formula & space group & case & method & remark & result \\
\hline
amorphous InGaZnO_x (In/Ga/Zn molar ratio 5/1/3) & - & In atom (bonded to 6 O; 3.39 Å from the defect) at an O vacancy (charge +2; the missing O was bonded to 2 In and 2 Zn; nearest metals In at 2.1 Å, Zn at 2.2 Å, In at 2.6 Å, Zn at 2.8 Å and In at 3.4 Å) & HSE06 on r2SCAN geometries & such values missed their lab check, which had only other elements; a learned potential made the glass & quadrupole coupling C_Q of ¹¹⁵In -194 MHz \\
stibnite Sb2S3 & Pnma & interstitial Co, with the pure elements as reservoirs & rev-vdW-DF2 with HSE06 band edges & a lower state may be missing; not checked against measurements & formation energy with Fermi level in mid gap 0.82 eV; most stable charge with Fermi level in mid gap 1 e \\
anatase TiO2 (I41/amd) with Sb on 6.25% of the Ti sites (1.8×10²¹ cm⁻³) & - & periodic array of neutral dopants, at the undoped r2SCAN lattice, no spin-orbit coupling & HSE06 on r2SCAN geometries & this method missed its lab check & optical effective mass along c (undoped host with as many electrons in rigid bands) 10.8 m_e; optical effective mass perpendicular to c (undoped host with as many electrons in rigid bands) 0.698 m_e \\
(10$\bar{1}$0) surface of GaN with one NH$_{2}$ group bound to each outermost gallium atom and one hydrogen atom to each outermost nitrogen atom & - & O atom (bonded to Mo; accepting an H bond from N; one of 2 alike) of intact adsorbed MoO2Cl2, adsorbed at a surface density of 1.01 × 10¹⁴ per cm² & r2SCAN+rVV10 & - & bond length O-Mo 1.72 Å; hydrogen-bond length from H to its acceptor (accepted from N) 2.14 Å; height above the adsorbate-free surface's top heavy atom 0.7 Å \\
gaseous ZrF4(PH3) & - & name: tetrafluoro(phosphine)zirconium & ωB97M-V//ωB97X-D3(BJ) & not checked against measurements & adiabatic electron affinity (the anion is in loosely held pieces) 0.35 eV; anion vertical detachment energy (the anion is in loosely held pieces) 2.00 eV \\
rock-salt ZnO with 2.08% Zr substitution and 2.08% compensating cation vacancies (both per cation site) & - & zero stress, one Zn$_{46}$ZrO$_{48}$ special quasirandom structure (SQS) & r2SCAN+rVV10 & - & effective coordination number of Zn 5.9; mean bond length of Zn 2.126 Å; effective coordination number of Zr 5.9; mean bond length of Zr 2.098 Å; effective coordination number of O 5.8; mean bond length of O 2.125 Å \\
monolayer WSe$_{2}$ capped with amorphous Al$_{2}$O$_{3}$ & - & Al atom (bonded to 6 O at 1.81 to 2.08 Å; 2.0 Å from the defect's centre; 3.4 Å into the amorphous Al2O3 from the interface) at an O dangling bond (backed by one Al) (charge -1; 1.7 Å into the amorphous Al2O3 from the interface) in a stack & r2SCAN ΔSCF on HSE06+D3(BJ) geometries & atoms' shifts narrowly missed their lab check; one small model of the interface; includes a wider rearrangement of the stack; a bond of the stack has broken; the defect has rebonded away from its first site; the frozen core made Al's shifts 12% off in test molecules & core-level Al 2p binding-energy shift (relative to the mean line inside the amorphous Al2O3 without the defect) -0.74 eV \\
amorphous In-Ga-Zn oxide (In:Ga:Zn = 2:3:1) & - & Ga atom (neighbours O at 1.82, 1.91 and 1.92 Å; H at 1.61 Å; nearest metal Ga at 2.87 Å; 1.62 Å from the defect) at an O vacancy holding one H (charge +1; as H on metal; the missing O was bonded to 2 Ga and 1 Zn; nearest metals Ga at 1.7 Å, Ga at 1.7 Å, Zn at 2.6 Å, Ga at 3.5 Å and Zn at 3.5 Å) & LAK on r2SCAN geometries & such values missed their lab check; a learned potential made the glass; includes a lasting rearrangement of the glass & quadrupole coupling C_Q of ⁷¹Ga -16.6 MHz; field-gradient asymmetry η 0.82 \\